Simulation summary

compound  symmetry  method  shear elastic modulus [GPa]  elastic modulus (E) [GPa]
TiTeSe  P21/m  r2SCAN+D4  18  44